Crystal & Space group & System & Method & Remark & Result \\
\hline
Cu$_{2}$GeO$_{5}$ & Pm & - & r²SCAN & the magnetic order is undecided & total magnetic moment per atom 0.05 μB/atom \\
Dy2 Ge1 O6 Pd1 & P4$_{2}$/mnm, tetragonal & - & r²SCAN & - & atomic volume 12.7 Å³/atom \\
AuO$_{2}$ & P2$_{1}$/c & - & r²SCAN & - & atomic volume 11.2 Å³/atom \\
Fe$_{3}$CdAg$_{3}$F$_{14}$ & R$\bar{3}$m & - & r²SCAN & - & density 4.68 g/cm^3; energy relative to the most stable decomposition products 42 meV per atom; cohesive energy of the solid 3.87 eV per atom \\
ScOBr & Pmmn & - & the RPA on two polymorphs & - & RPA correction to the energy difference E − E$_{start}$ 0.0 meV per atom; RPA relative energy (starting structure as zero) 0.0 meV per atom \\
TcLi$_{2}$I$_{6}$ & P$\bar{3}$1m & - & r²SCAN & - & density 4.99 g/cm^3; energy relative to the most stable decomposition products 100 meV per atom; cohesive energy of the solid 2.55 eV per atom \\
Nb$_{2}$HfO$_{5}$ & P$\bar{1}$ & - & r²SCAN & - & maximum magnetic moment on an individual atom 0.23 μ_B; saturation magnetisation μ_0M_s 0.00 T; energy gain of the FM state over the most stable alternative spin configuration -13 meV per magnetic atom \\
Al$_{14}$CuNi$_{18}$Zr$_{6}$ & Pm$\bar{3}$ & - & r²SCAN & - & bulk elastic modulus 164 GPa \\
Sn$_{2}$Cu$_{2}$O$_{5}$ & P1 & - & r2SCAN+rVV10 & - & heat of formation -1.42 eV per atom \\
CuSiO$_{3}$ & Amm2 & - & r2SCAN+U+rVV10 & - & density 3.65 g/cm^3; energy relative to the most stable decomposition products 71 meV per atom \\
TiPb$_{2}$O$_{5}$ & Aea2 & - & r2SCAN+rVV10 & - & density 8.33 g/cm^3; energy relative to the most stable decomposition products 75 meV per atom; cohesive energy of the solid 5.11 eV per atom \\
La3Si3Sb & P2/m & - & r²SCAN & - & total magnetic moment per atom 0.00 μB/atom \\
V$_{2}$SiO$_{6}$ & P2$_{1}$ & - & r2SCAN+U & - & density 3.91 g/cm^3; energy relative to the most stable decomposition products 53 meV per atom \\
Ga1 Mo1 O5 Zn2 & P6$_{3}$/mmc, hexagonal & - & r2SCAN+U & - & bulk elastic modulus 180 GPa \\
LiMn2CuAs2 & P-4m2 & - & r²SCAN & - & density 5.37 g/cm^3; cohesive energy of the solid 3.40 eV per atom \\
hexagonal Mn3Sn & P63/mmc & (21-30) surface & r²SCAN & - & E$_{surf}$ 1.21 J/m² \\